Simulation summary

r2SCAN run on BaMg2Zn6 (Immm) finished: L* (CIELAB colour) = 85, colour parameter a* = 0.00, colour coordinate b* = -3, colour coordinate C* (CIELAB) = 3
r2SCAN run on MnNiPdGa (F-43m) finished: L* (CIELAB colour) = 73, colour parameter a* = 0.00, colour coordinate b* = 1, colour coordinate C* (CIELAB) = 1